DFT results

Fe at the Mo position in MoS4W [P-6m2] (1 out of 4) was studied in HSE06 hybrid DFT, where its theoretical ε(lowest unoccupied) − ε(highest occupied) equals 0.201 eV and its largest on-site spin moment equals 2.981 μ_B. AlAs5Ga4 [I-4] was studied in DFT (PBEsol), where its average volume per atom equals 23 A^3/atom. Within DFT (PBEsol), HfN3Zr2 [I4/mmm] is found to have an a-axis lattice constant of 3.206 Å, a lattice constant c of 13.60 Å, a mass density of 9.572 g/cm3, a mean nearest-neighbour (NN) spacing of 2.238 Å and a minimum distance between any two atoms of 2.208 Å. A (001) film of copper (Cu) (~7 Å thick, outermost Cu replaced by Ru) was studied in r2SCAN meta-GGA, where its work function φ equals 5.3 eV.